First-principles data

We ran r2SCAN on a Zn atom (bonded to 4 O; 3.75 Å from the defect) at an O vacancy (charge 0; the missing O was bonded to 2 Ga and 2 Zn; nearest metals Ga at 1.5 Å, Zn at 1.6 Å, Zn at 2.3 Å, Ga at 2.7 Å and Ga at 3.5 Å) in amorphous In-Ga-Zn oxide (In:Ga:Zn = 1:3:6) (remark: not checked against measurements; a learned potential made the glass; with the core hole its sign may differ) and found that its initial-state Zn 1s binding-energy shift (relative to its element's mean in the defect-free film) is -0.27 eV and its initial-state Zn 1s binding-energy shift (relative to the same atom without the defect) is 0.00 eV.
When a Zn atom (bonded to 4 O; 2.27 Å from the defect) at interstitial H (charge -1; as a hydroxyl; nearest metals Zn at 2.3 Å, Zn at 2.4 Å, In at 2.8 Å, Zn at 3.0 Å and In at 3.0 Å) in amorphous In-Zn mixed oxide with a molar In-to-Zn ratio of 1:2 is calculated with r2SCAN (remark: not checked against measurements; a learned potential made the glass; it may ionize in a larger cell; metals trap two of the electrons, and in HSE06 such forms are almost never as stable as charge +1; without the cell's charged background, about 0.2 eV higher per unit of positive charge; with the core hole its sign may differ), the initial-state Zn 1s binding-energy shift (relative to its element's mean in the defect-free film) is -0.06 eV and the initial-state Zn 1s binding-energy shift (relative to the same atom without the defect) is 0.08 eV.
We ran r2SCAN on a Zn atom (bonded to 4 O; 2.48 Å from the defect) at an O vacancy holding two H (charge +2; as one H on metal and a hydroxyl; the missing O was bonded to 4 In; nearest metals In at 2.1 Å, In at 2.3 Å, In at 2.3 Å, In at 2.6 Å and Ga at 3.5 Å) in amorphous In-Ga-Zn oxide (In:Ga:Zn = 3:1:2) (remark: not checked against measurements; a learned potential made the glass; without the cell's charged background, about 0.2 eV higher per unit of positive charge; with the core hole its sign may differ) and found that its initial-state Zn 1s binding-energy shift (relative to its element's mean in the defect-free film) is -0.07 eV and its initial-state Zn 1s binding-energy shift (relative to the same atom without the defect) is 0.31 eV.
When a Zn atom (bonded to 4 O; 3.24 Å from the defect) at an O vacancy (charge +2; the missing O was bonded to 1 In, 1 Ga and 2 Zn; nearest metals Zn at 2.1 Å, Zn at 2.3 Å, Ga at 2.3 Å, In at 2.6 Å and Ga at 2.9 Å) in amorphous oxide with a metal composition of In:Ga:Zn = 1:1:4 is calculated with r2SCAN (remark: not checked against measurements; a learned potential made the glass; without the cell's charged background, about 0.2 eV higher per unit of positive charge; with the core hole its sign may differ), the initial-state Zn 1s binding-energy shift (relative to its element's mean in the defect-free film) is 0.33 eV and the initial-state Zn 1s binding-energy shift (relative to the same atom without the defect) is 0.06 eV.
We ran r2SCAN on a Zn atom (bonded to 4 O; 3.38 Å from the defect) at an O vacancy (charge 0; the missing O was bonded to 1 Ga and 3 Zn; nearest metals Ga at 1.4 Å, Zn at 1.6 Å, Zn at 2.2 Å, Zn at 2.3 Å and Zn at 3.2 Å) in amorphous Ga-Zn oxide (Ga:Zn = 1:2) (remark: not checked against measurements; a learned potential made the glass; with the core hole its sign may differ) and found that its initial-state Zn 1s binding-energy shift (relative to its element's mean in the defect-free film) is -0.15 eV and its initial-state Zn 1s binding-energy shift (relative to the same atom without the defect) is 0.00 eV.
We ran r2SCAN on a Zn atom (bonded to 4 O; 3.84 Å from the defect) at interstitial H (charge -1; as H on metal; nearest metals Ga at 1.5 Å, Ga at 2.6 Å, Ga at 2.8 Å, Ga at 3.1 Å and Zn at 3.1 Å) in amorphous Ga-Zn oxide (Ga:Zn = 2:1) (remark: not checked against measurements; a learned potential made the glass; usually not the lowest form at this charge; includes a lasting rearrangement of the glass; without the cell's charged background, about 0.2 eV higher per unit of positive charge; with the core hole its sign may differ) and found that its initial-state Zn 1s binding-energy shift (relative to its element's mean in the defect-free film) is -0.20 eV and its initial-state Zn 1s binding-energy shift (relative to the same atom without the defect) is -0.27 eV.
We ran r2SCAN on a Zn atom (bonded to 4 O; 3.92 Å from the defect) at an O vacancy (charge +2; the missing O was bonded to 1 In and 3 Zn; nearest metals Zn at 2.2 Å, In at 2.3 Å, Zn at 2.3 Å, Zn at 2.5 Å and Zn at 3.3 Å) in amorphous In-Zn mixed oxide with a molar In-to-Zn ratio of 1:5 (remark: not checked against measurements; a learned potential made the glass; without the cell's charged background, about 0.2 eV higher per unit of positive charge; with the core hole its sign may differ) and found that its initial-state Zn 1s binding-energy shift (relative to its element's mean in the defect-free film) is 0.27 eV and its initial-state Zn 1s binding-energy shift (relative to the same atom without the defect) is 0.12 eV.
We ran r2SCAN on a Zn atom (bonded to 4 O; 3.71 Å from the defect) at an O vacancy holding one H (charge +1; as H on metal; the missing O was bonded to 1 Ga and 3 Zn; nearest metals Zn at 1.9 Å, Zn at 1.9 Å, Ga at 2.0 Å, Zn at 2.4 Å and Zn at 3.7 Å) in amorphous Ga-Zn mixed oxide with a molar Ga-to-Zn ratio of 1:1 (remark: not checked against measurements; a learned potential made the glass; without the cell's charged background, about 0.2 eV higher per unit of positive charge; with the core hole its sign may differ) and found that its initial-state Zn 1s binding-energy shift (relative to its element's mean in the defect-free film) is -0.22 eV and its initial-state Zn 1s binding-energy shift (relative to the same atom without the defect) is 0.19 eV.
When a Zn atom (with a share of the trapped electrons; neighbours O at 1.98, 1.98 and 2.18 Å; nearest metal In at 2.58 Å; 1.77 Å from the defect) at an O vacancy (charge 0; the missing O was bonded to 3 In and 1 Zn; nearest metals Zn at 1.8 Å, In at 1.8 Å, In at 2.5 Å, In at 2.7 Å and Zn at 3.8 Å) in amorphous In-Zn mixed oxide with a molar In-to-Zn ratio of 2:1 is calculated with r2SCAN (remark: not checked against measurements; a learned potential made the glass; with the core hole its sign may differ), the initial-state Zn 1s binding-energy shift (relative to its element's mean in the defect-free film) is 0.67 eV and the initial-state Zn 1s binding-energy shift (relative to the same atom without the defect) is 0.14 eV.
When a Zn atom (neighbours O at 1.88, 2.06 and 2.07 Å; H at 1.61 Å; nearest metal Zn at 2.76 Å; 1.61 Å from the defect) at an O vacancy holding two H (charge 0; as two H on metals; the missing O was bonded to 1 In, 1 Ga and 2 Zn; nearest metals In at 2.1 Å, Zn at 2.1 Å, Zn at 2.1 Å, Ga at 2.5 Å and Zn at 3.4 Å) in amorphous oxide with a metal composition of In:Ga:Zn = 1:1:2 is calculated with r2SCAN (remark: not checked against measurements; a learned potential made the glass; with the core hole its sign may differ), the initial-state Zn 1s binding-energy shift (relative to its element's mean in the defect-free film) is 0.67 eV and the initial-state Zn 1s binding-energy shift (relative to the same atom without the defect) is 0.48 eV.
When a Zn atom (bonded to 4 O; 2.36 Å from the defect) at interstitial H (charge -1; as a hydroxyl; nearest metals Zn at 2.2 Å, Zn at 2.4 Å, Zn at 2.5 Å, Zn at 2.5 Å and Zn at 2.6 Å) in amorphous In-Zn oxide (In:Zn = 1:3) is calculated with r2SCAN (remark: not checked against measurements; a learned potential made the glass; it may ionize in a larger cell; metals trap two of the electrons, and in HSE06 such forms are almost never as stable as charge +1; without the cell's charged background, about 0.2 eV higher per unit of positive charge; with the core hole its sign may differ), the initial-state Zn 1s binding-energy shift (relative to its element's mean in the defect-free film) is -0.09 eV and the initial-state Zn 1s binding-energy shift (relative to the same atom without the defect) is 0.29 eV.
We ran r2SCAN on a Zn atom (bonded to 4 O; 2.56 Å from the defect) at interstitial H (charge -1; as a hydroxyl; nearest metals Zn at 2.6 Å, Zn at 2.6 Å, In at 2.6 Å, In at 2.6 Å and Ga at 2.7 Å) in amorphous oxide with a metal composition of In:Ga:Zn = 5:1:3 (remark: not checked against measurements; a learned potential made the glass; metals trap two of the electrons, and in HSE06 such forms are almost never as stable as charge +1; includes a lasting rearrangement of the glass; without the cell's charged background, about 0.2 eV higher per unit of positive charge; with the core hole its sign may differ) and found that its initial-state Zn 1s binding-energy shift (relative to its element's mean in the defect-free film) is 0.35 eV and its initial-state Zn 1s binding-energy shift (relative to the same atom without the defect) is 0.20 eV.